First-principles data

## amorphous InZnO_x (In/Zn = 1/3), In atom (bonded to 5 O; 3.29 Å from the defect) at an O vacancy with one H 2.4 Å away (charge -1; as H on metal; the missing O was bonded to 1 In and 3 Zn; the metals nearest to the vacant site are In at 1.7 Å, Zn at 1.8 Å, Zn at 2.0 Å, Zn at 2.3 Å and In at 3.3 Å)
LAK on r2SCAN geometries results
remark: such values missed their lab check, which had only other elements; a learned potential made the glass; it may ionize in a larger cell; metals trap two of the electrons, and in HSE06 such forms are almost never as stable as charge +1
¹¹⁵In quadrupolar coupling constant C_Q: 315 MHz

## amorphous In-Ga-Zn-O (In:Ga:Zn = 2:1:3), In atom (bonded to 5 O; to 6 O without the defect; 2.56 Å from the defect) at an O vacancy holding two H (charge +2; as one H on metal and a hydroxyl; the missing O was bonded to 3 In and 1 Zn; nearest metals In at 2.1 Å, In at 2.1 Å, Zn at 2.5 Å, In at 2.6 Å and Zn at 3.2 Å)
LAK on r2SCAN geometries results
remark: such values missed their lab check, which had only other elements; a learned potential made the glass
¹¹⁵In quadrupolar coupling constant C_Q: -269 MHz